We ran DFT (r2SCAN) on Li2C9Br [P-3m1] and found that its magnetic moment is 0.00 μB per atom.
When HfNbCu [P4/nmm] is calculated with DFT (r2SCAN), the magnetic moment is 0.00 μB per atom.
We ran r²SCAN+rVV10 on AcPtPb [P-6m2] and found that its magnetic moment is 0.00 μB per atom.
We ran DFT (r2SCAN) on schafarzikite-type MgSb2O4 and found that its magnetic moment is 0.00 μB per atom.